1. BaSrNbO4 (I4mm): r²SCAN shear modulus 61.0 GPa, Young's modulus 158 GPa, Poisson ratio 0.30, density 5.90 g/cm³, hydrostatic bulk modulus 131 GPa, universal anisotropy index 0.36
2. Cs3MnH5 (I4/mcm): r²SCAN shear modulus 8.4 GPa, Young's modulus 20.6 GPa, Poisson ratio 0.23, density 3.49 g/cm³, hydrostatic bulk modulus 12.4 GPa, universal anisotropy index 0.17
3. AgAl3(BO3)4 (R32): r²SCAN shear modulus 96.7 GPa, Young's modulus 246 GPa, Poisson ratio 0.27, density 3.94 g/cm³, hydrostatic bulk modulus 168 GPa, universal anisotropy index 0.76
4. MgZrRhGa (F-43m): r²SCAN shear modulus 39.9 GPa, Young's modulus 108 GPa, Poisson ratio 0.36, density 7.04 g/cm³, hydrostatic bulk modulus 124 GPa, universal anisotropy index 1.5
5. SrAl2Te2Se2 (Cccm): r2SCAN+rVV10 shear modulus 14.7 GPa, Young's modulus 38.0 GPa, Poisson ratio 0.29, density 4.37 g/cm³, hydrostatic bulk modulus 29.6 GPa, universal anisotropy index 2.8
6. LaAgZnAl2 (I-4m2): r²SCAN shear modulus 41.7 GPa, Young's modulus 106 GPa, Poisson ratio 0.27, density 5.83 g/cm³, hydrostatic bulk modulus 78.6 GPa, universal anisotropy index 0.20
7. Ru2InSi (P4/mmm): r²SCAN shear modulus 90.7 GPa, Young's modulus 238 GPa, Poisson ratio 0.31, density 9.97 g/cm³, hydrostatic bulk modulus 212 GPa, universal anisotropy index 0.34
8. Ti3NbV2(PO4)6 (R3): r2SCAN+U shear modulus 58.1 GPa, Young's modulus 152 GPa, Poisson ratio 0.31, density 3.33 g/cm³, hydrostatic bulk modulus 133 GPa, universal anisotropy index 0.07
9. 1:2 ordered perovskite Ba3MgTa2O9: r²SCAN shear modulus 90.5 GPa, Young's modulus 225 GPa, Poisson ratio 0.24, density 7.61 g/cm³, hydrostatic bulk modulus 146 GPa, universal anisotropy index 0.15 [experimental value: density = 7.637 g/cm³ (perovskite, theoretical density from lattice constants)]
10. VMnFe (P3m1): r²SCAN shear modulus 74.9 GPa, Young's modulus 185 GPa, Poisson ratio 0.24, density 7.17 g/cm³, hydrostatic bulk modulus 117 GPa, universal anisotropy index 0.09
11. SmPd2Al3 (P6/mmm): r²SCAN shear modulus 66.1 GPa, Young's modulus 168 GPa, Poisson ratio 0.27, density 6.91 g/cm³, hydrostatic bulk modulus 120 GPa, universal anisotropy index 0.06
12. Ba7H12Br2 (P-6): r²SCAN shear modulus 20.1 GPa, Young's modulus 49.7 GPa, Poisson ratio 0.24, density 4.40 g/cm³, hydrostatic bulk modulus 31.5 GPa, universal anisotropy index 0.09
13. MgPtSi2 (P21/m): r²SCAN shear modulus 41.5 GPa, Young's modulus 112 GPa, Poisson ratio 0.34, density 6.86 g/cm³, hydrostatic bulk modulus 113 GPa, universal anisotropy index 1.5
14. Ti2PtCu (P21/m): r²SCAN shear modulus 60.8 GPa, Young's modulus 162 GPa, Poisson ratio 0.33, density 9.93 g/cm³, hydrostatic bulk modulus 161 GPa, universal anisotropy index 0.55
15. C15H14Cl2CuN6O2 (P-1): r2SCAN+rVV10 shear modulus 5.3 GPa, Young's modulus 14.2 GPa, Poisson ratio 0.34, density 1.76 g/cm³, hydrostatic bulk modulus 12.3 GPa, universal anisotropy index 2.7
16. Ti4FeIr3 (I4/mmm): r²SCAN shear modulus 65.6 GPa, Young's modulus 179 GPa, Poisson ratio 0.36, density 11.7 g/cm³, hydrostatic bulk modulus 217 GPa, universal anisotropy index 0.89